Calculated properties

* Si_Ni at the Σ3 (111)[1-10] STGB in fluorite-structured NiSi2, substituting for Ni 2.1 Å from the boundary plane, one antisite atom per 0.88 nm²: r2SCAN (remark: not checked against measurements) segregation energy E_seg (zero: solute substituting in bulk NiSi2, negative: bound) -0.99 eV